First-principles data

Formula & Case & Functional & Remark & E_removal (easiest site found, any ligands from the surface) [eV] \\
\hline
initially clean Rh(100) after adsorption of 13.9 Br atoms per nm² & removal of one surface atom as Rh(g), A = 1.15 nm² per surface cell & RPBE//r2SCAN+rVV10 & not checked against measurements; a rebuilt layer, which a real surface needn't reach; an upper bound; its electronic state is in doubt; r2SCAN+rVV10's magnetism here may be an artefact & 5.34 \\
initially bare 4H-SiC(11-20), after adsorbing 1.9 I per nm² & removal of one surface atom as SiI(g), 1.07 nm² cell & r2SCAN+rVV10 & not checked against measurements; an upper bound & 8.97 \\
I-adsorbed Si(100) (θ = 1.7 I/nm², clean starting surface: p(2×2), buckled dimers) & removal of one surface atom as SiI2(g), A = 1.18 nm² per surface cell & rev-vdW-DF2//r2SCAN+rVV10 & not checked against measurements; an upper bound & 5.06 \\
GaN(10-10), with one NH2 on each top Ga and one H on each top N, after adsorbing 4.1 HF per nm² & removal of one surface atom as GaF3(g), 0.99 nm² cell & RPBE//r2SCAN+rVV10 & not checked against measurements; an upper bound & 3.51 \\